Computed values

Crystal	System	Method	Remark	Result
low-density amorphous structure of InGaZnO₄ at 5.24 grams per cubic centimetre	O atom (neighbours In at 2.11 Å (which has 6 O), In at 2.16 Å (5 O), In at 2.17 Å (6 O), In at 2.37 Å (6 O)), sample 8, generated by quenching, no defect introduced	LAK ΔSCF on r²SCAN geometries	not checked against measurements; a learned potential made the glass	O 1s BE shift vs. mean O BE of the defect-free film -0.21 eV
silicon	substitutional Nb dopant, charge -1, spin 1, about Td symmetry, nucleus: Nb with 4 Si at 2.50 Å, part of the defect and with the most spin	DD-PBE0 on HSE06 geometries	transition-metal guests' couplings missed their lab check; the orbital term is left out, and may be large	dipolar ⁹³Nb hyperfine coupling T (A∥ = A_iso + 2T) 0.00 MHz
amorphous SiO₂ containing 1.4 free OH per nm²	ligand transfer O* + Hhfac → O-H* + hfac*, which hands hfac to a top Si atom (originally bonded to 4 O), lateral cell area of 1.45 nm²	r²SCAN+rVV10	not checked against measurements; one patch of a glass that a learned potential made; other bonds change too; the site is in a strained three-membered ring; the surface is metastable, as it has a lower form	energy of the product relative to the separated reactants -1.45 eV
formation of Mo(NH₂)(CO)* and CO* from Mo(NH₂)(CO)₂* on the Mo/N-terminated (001) facet of β-phase Mo₂N	-	harmonic transition-state theory on rev-vdW-DF2	this method missed its lab check on barriers; the surface itself rearranges	log10 k_fwd (s⁻¹) at 200 °C 1.6; log10 k_fwd (s⁻¹) at 300 °C 3.5; log10 k_fwd (s⁻¹) at 400 °C 4.8